Within PBEsol on rescaled r2SCAN geometries, a free-standing 3.1 nm thick (110) film of PtAl (P2$_{1}$3) (54-atomic-layer slab, Al-terminated on both sides, unrelaxed spacing of 0.65 Å to the subsurface Al/Pt layer, T = 300 K, transport along [1$\bar{1}$0]) (remark: not checked against measurements) is found to have a ballistic conductance per width of 11.0 G₀/nm, a ballistic conductance per cross-sectional area of 0.275 ×10¹⁵ S/m², a ratio to the bulk's ballistic conductance per area of 1.36 and a ratio to the bulk's conductivity (at the same constant relaxation time) of 1.07.

A free-standing 3.66 nm thick (001) film of Al$_{3}$Zr (I4/mmm) (D0₂₃ structure, 25 atomic layers, Al-terminated on both faces with the cut 2.14 Å above the next Al/Zr layer, 300 K, current along [010]) was studied in RPBE on rescaled r2SCAN geometries (remark: not checked against measurements), where its ballistic conductance per width equals 21.3 G₀/nm, its ballistic conductance per cross-sectional area equals 0.446 ×10¹⁵ S/m², its ratio to the bulk's ballistic conductance per area equals 1.04 and its ratio to the bulk's conductivity (at the same constant relaxation time) equals 0.962.

A free-standing 1.13 nm thick (111) film of Pt (Fm$\bar{3}$m) (thickness: 5 atomic layers, top-side adsorbate: ordered N at 7.5 atoms/nm², temperature: 300 K, transport direction: [1$\bar{2}$1]) was studied in PBEsol + non-self-consistent spin-orbit coupling (remark: not checked against measurements), where its ballistic conductance per width (Fermi level shifted by -0.2 eV) equals 17.1 G₀/nm, its ballistic conductance per width (Fermi level shifted by -0.1 eV) equals 17.2 G₀/nm, its ballistic conductance per width (Fermi level shifted by +0.1 eV) equals 14.7 G₀/nm and its ballistic conductance per width (Fermi level shifted by +0.2 eV) equals 13.4 G₀/nm.

Within PBEsol on rescaled r2SCAN geometries, a free-standing 1.14 nm thick (10-10) film of Cu$_{2}$Al$_{3}$ (P$\bar{3}$m1) (10 atomic layers, Al-terminated on both sides, T = 300 K, transport along [0001]) (remark: not checked against measurements) is found to have a ballistic conductance per width (Fermi level shifted by -0.2 eV) of 7.01 G₀/nm, a ballistic conductance per width (Fermi level shifted by -0.1 eV) of 6.14 G₀/nm, a ballistic conductance per width (Fermi level shifted by +0.1 eV) of 4.98 G₀/nm and a ballistic conductance per width (Fermi level shifted by +0.2 eV) of 5.92 G₀/nm.

Within PBEsol, a free-standing 0.79 nm thick (0001) film of Co (P6$_{3}$/mmc) (thickness: 4 atomic layers, top-side adsorbate: ordered H at 9.6 atoms/nm², temperature: 300 K, transport direction: [1$\bar{1}$00]) (remark: not checked against measurements) is found to have a ballistic conductance per width (Fermi level shifted by -0.2 eV) of 10.5 G₀/nm, a ballistic conductance per width (Fermi level shifted by -0.1 eV) of 11.4 G₀/nm, a ballistic conductance per width (Fermi level shifted by +0.1 eV) of 12.9 G₀/nm and a ballistic conductance per width (Fermi level shifted by +0.2 eV) of 14.1 G₀/nm.

A free-standing 0.45 nm thick (101) film of Al$_{3}$Hf (I4/mmm) (D0_22, 5-layer slab, both surfaces Al-terminated, cleavage plane 0.90 Å above the next Al plane, T = 300 K, transport along [010]) was studied in RPBE on rescaled r2SCAN geometries (remark: not checked against measurements), where its ballistic conductance per width equals 4.48 G₀/nm, its ballistic conductance per cross-sectional area equals 0.765 ×10¹⁵ S/m², its ratio to the bulk's ballistic conductance per area equals 1.50 and its ratio to the bulk's conductivity (at the same constant relaxation time) equals 1.26.

Within PBEsol on rescaled r2SCAN geometries, a free-standing 3.02 nm thick (0001) film of MoP (P$\bar{6}$m2) (19 atomic layers, Mo-terminated on both sides, ordered N adlayer of 5.5 atoms/nm² on the top surface, T = 300 K, transport along [11$\bar{2}$0]) (remark: not checked against measurements) is found to have a ballistic conductance per width (Fermi level shifted by -0.2 eV) of 19.7 G₀/nm, a ballistic conductance per width (Fermi level shifted by -0.1 eV) of 20.4 G₀/nm, a ballistic conductance per width (Fermi level shifted by +0.1 eV) of 19.3 G₀/nm and a ballistic conductance per width (Fermi level shifted by +0.2 eV) of 18.3 G₀/nm.

Within RPBE on rescaled r2SCAN geometries, a free-standing 1.14 nm thick (110) film of Cu (Fm$\bar{3}$m) (thickness: 9 atomic layers, top-side adsorbate: ordered F at 5.5 atoms/nm², temperature: 300 K, transport direction: [1$\bar{1}$0]) (remark: not checked against measurements) is found to have a ballistic conductance per width of 13.2 G₀/nm, a ballistic conductance per cross-sectional area of 0.875 ×10¹⁵ S/m², a ratio to the bulk's ballistic conductance per area of 0.783, a ratio to the bulk's conductivity (at the same constant relaxation time) of 0.600 and a ratio to the clean film's ballistic conductance (along the same crystal direction) of 0.766.

A free-standing 1.73 nm thick (111) film of AuAl$_{2}$ (Fm$\bar{3}$m) (15 atomic planes, Al termination top and bottom, bulk-truncated d$_{12}$(Al–Au) = 0.87 Å, 300 K, I ∥ [10$\bar{1}$]) was studied in r²SCAN (remark: not checked against measurements), where its ballistic conductance per width (Fermi level shifted by -0.2 eV) equals 13.6 G₀/nm, its ballistic conductance per width (Fermi level shifted by -0.1 eV) equals 14.1 G₀/nm, its ballistic conductance per width (Fermi level shifted by +0.1 eV) equals 13.6 G₀/nm and its ballistic conductance per width (Fermi level shifted by +0.2 eV) equals 12.6 G₀/nm.

Within RPBE on rescaled r2SCAN geometries, a free-standing 0.36 nm thick (101) film of Os$_{2}$Al$_{3}$ (I4/mmm) (6 atomic planes thick, aluminum outermost on each side, initially 0.59 Å from the aluminum plane beneath, conduction along [010] at 300 K) (remark: not checked against measurements) is found to have a ballistic conductance per width of 2.68 G₀/nm, a ballistic conductance per cross-sectional area of 0.563 ×10¹⁵ S/m², a ratio to the bulk's ballistic conductance per area of 1.05 and a ratio to the bulk's conductivity (at the same constant relaxation time) of 0.592.

A free-standing 0.45 nm thick (001) film of Cu$_{3}$Al (Pmmn) (with b longer than a, 4 atomic layers, Al/Cu-terminated top and bottom, cleaved 0.77 Å above the next Cu layer, 300 K, current flowing along [010]) was studied in r²SCAN (remark: not checked against measurements), where its ballistic conductance per width equals 8.21 G₀/nm, its ballistic conductance per cross-sectional area equals 1.42 ×10¹⁵ S/m², its ratio to the bulk's ballistic conductance per area equals 1.51 and its ratio to the bulk's conductivity (at the same constant relaxation time) equals 1.64.

A free-standing 1.11 nm thick (001) film of NiSi (Pnma) (16 atomic layers, both faces Si-terminated and cut 0.59 Å above the next Ni layer, with 5.9 H atoms/nm² adsorbed in an ordered layer on the top face, 300 K, current along [010]) was studied in RPBE on rescaled r2SCAN geometries (remark: not checked against measurements), where its ballistic conductance per width (Fermi level shifted by -0.2 eV) equals 8.09 G₀/nm, its ballistic conductance per width (Fermi level shifted by -0.1 eV) equals 8.01 G₀/nm, its ballistic conductance per width (Fermi level shifted by +0.1 eV) equals 7.43 G₀/nm and its ballistic conductance per width (Fermi level shifted by +0.2 eV) equals 6.85 G₀/nm.